At the r2SCAN+rVV10 level, AlMe2Cl adsorbed on bare anatase TiO2(001) (coverage 0.78 per nm², reacted: split into AlCH3Cl (on O and Ti) and CH3 (on Ti), 1 Al-C bond opened) (remark: not checked against measurements; the real surface's reconstruction is left out; counts from the monomer, though the vapour can be largely dimers; other products may be lower) shows a ΔE_ads, reactive, from the gas phase (exothermic < 0) of -4.09 eV.
According to ωB97M-V//r2SCAN+rVV10, SiF2 on an amorphous SiO2 film surface with [OH] = 4.1 nm⁻² (coverage 0.69 per nm², reacted: its Si on 1 O and 1 Si, inserted into a surface bond, and in the surface 1 Si-O bond opened) (remark: the same calculation in r2SCAN+rVV10 missed its lab check; one small patch, and a learned potential made the glass; the surface is metastable, as it has a lower form; other products may be lower) has a ΔE_ads, reactive, from the gas phase (exothermic < 0) of -1.42 eV.
According to HSE06-D3//r2SCAN+rVV10, ClF3 on a-Si3N4 with 4.3 NH2 and 4.3 NH per nm² (coverage 0.86 per nm², reacted: split into FCl (unbound) and 2 × F (on Si), 2 Cl-F bonds opened) (remark: not checked against measurements; one small patch, and a learned potential made the glass; the surface is metastable, as it has a lower form; other products may be lower) has a ΔE_ads, reactive, from the gas phase (exothermic < 0) of -3.78 eV.
According to RPBE-D3//r2SCAN+rVV10, C2H4 on a Si(100)-(2×1) slab whose dimer atoms each carry one H (coverage 0.85 per nm², reacted: C2H5 (with H from the surface, on Si)) (remark: not checked against measurements; other products may be lower) has a ΔE_ads, reactive, from the gas phase (exothermic < 0) of -1.45 eV.
At the HSE06-D3//r2SCAN+rVV10 level, acetone adsorbed on Si0.5Ge0.5(100)-(2×1), with one H on each dimer atom (coverage 0.82 per nm², reacted: C3H7O (with H from the surface, on Si)) (remark: not checked against measurements; one random arrangement of the alloy; other products may be lower) shows a ΔE_ads, reactive, from the gas phase (exothermic < 0) of -1.82 eV.
According to HSE06-D3//r2SCAN+rVV10, the SiHCl3/monoclinic ZrO2(-111) adsorption system, bare surface (coverage 0.75 per nm², reacted: split into SiHCl2 (on O and Zr) and Cl (on Zr), 1 Si-Cl bond opened) (remark: not checked against measurements; other products may be lower) has a ΔE_ads, reactive, from the gas phase (exothermic < 0) of -3.08 eV.
At the HSE06-D3//r2SCAN+rVV10 level, SiH4 adsorbed on bare monoclinic HfO2(001) (coverage 0.95 per nm², reacted: split into SiH3 (on Hf and O) and H (on Hf), 1 Si-H bond opened) (remark: not checked against measurements; the surface is metastable, as it has a lower form; other products may be lower) shows a ΔE_ads, reactive, from the gas phase (exothermic < 0) of -2.14 eV.
According to rev-vdW-DF2//r2SCAN+rVV10, Ta(NMe2)5 adsorbed on amorphous Al2O3 with 7.2 OH per nm² (coverage 0.45 per nm², reacted: TaC10H31N5 (with H from the surface, on O)) (remark: not checked against measurements; one small patch, and a learned potential made the glass; the surface is metastable, as it has a lower form; other products may be lower) has a ΔE_ads, reactive, from the gas phase (exothermic < 0) of -1.63 eV.
At the rev-vdW-DF2 level, adsorbed SF6 on bare Rh(111) (coverage 1.01 per nm², reacted: split into SF3 (on Rh) and 3 × F (on Rh), 3 S-F bonds opened) (remark: the same calculation in r2SCAN+rVV10 missed its lab check; other products may be lower) shows a ΔE_ads, reactive, from the gas phase (exothermic < 0) of -1.86 eV.